Calculations on TmNi4In (F-43m) with DFT (PBEsol) yield an energy of formation of -0.44 eV per atom.
With DFT (r2SCAN), we obtain for Ba4Ni3Ge20 (Pm-3n) an energy of formation of -0.32 eV per atom.
Calculations on chalcopyrite MgSiAs2 with DFT (PBE) yield an energy of formation of -0.32 eV per atom.
Calculations on Au4P2S6 (P-1) with optB86b-vdW yield an energy of formation of -0.09 eV per atom.